Simulation summary

phenakite-type Be2GeO4; DFT-r2SCAN; K_0: 175 GPa
KNaFeGeO4 (space group I-4, #82); r2SCAN+U; K_0: 70 GPa
Ag7CuI8 (space group F-43m, #216); r2SCAN+rVV10; K_0: 34 GPa
YReCo (space group Imma); DFT-r2SCAN; K_0: 145 GPa
NaAgGaAlO4 (space group P2_1, #4); r2SCAN+rVV10; K_0: 101 GPa
Sc3ZnB5 (space group Cmcm, #63); DFT-r2SCAN; K_0: 157 GPa
BeCd2ZnAs8 (space group P-1, #2); r2SCAN+rVV10; K_0: 57 GPa
CuPt-ordered In2AsP (space group R3m); r2SCAN+rVV10; K_0: 65 GPa
Pd3RuO8 (space group R-3m, #166); DFT-r2SCAN; K_0: 89 GPa
Ra2AuP (space group Fm-3m, #225); DFT-r2SCAN; K_0: 37 GPa
PdO2 (space group Pbcn); r2SCAN+rVV10; K_0: 225 GPa
CaZr(BO3)2 (space group R-3); DFT-r2SCAN; K_0: 122 GPa
Sc4ZrC2N3 (space group R-3m, #166); DFT-r2SCAN; K_0: 203 GPa
LaCo3O6 (space group C2/m); DFT-r2SCAN; K_0: 163 GPa
IrTe3 (space group Pca2_1, #29); r2SCAN+rVV10; K_0: 73 GPa
AlSi2C2N (space group P3m1, #156); DFT-r2SCAN; K_0: 220 GPa